DFT results

Task: estimate the HSE06 result for the (10-10) surface of HfNi3Ge2 (P63/mmc) (7.0 Å film).
Answer: density of states within about 0.2 eV of the Fermi level 0.396 states/eV per atom

Q: What does r2SCAN+D3(BJ) give for beryllium replacing boron in In<sub>2</sub>AlBSb<sub>4</sub> (Pmm2) (1 of 4 replaced) (remark: doubtful)?
A: The substitution energy is -1.50 eV.

Task: estimate the HSE06 result for a neutral vacancy on the niobium sublattice in niobium chromium silicide Nb<sub>2</sub>Cr<sub>3</sub>Si (P6<sub>3</sub>/mmc) (supercell size: 36 atoms, reference: pure elements) (remark: doubtful: it includes the strain energy of another functional's geometry).
Answer: defect formation energy 5.52 eV

Q: What does PBEsol give for nickel replacing cobalt (site 5 of 7) in Co-Cu compound CoCu (P3m1) (4.76% Ni doping)?
A: The density of states within about 0.4 eV of the Fermi level is 0.804 states/eV per atom, the spin polarisation near the Fermi level is -50.65 %, the net spin moment of the cell is 31.72 μB and the largest spin moment on one atom is 1.622 μB.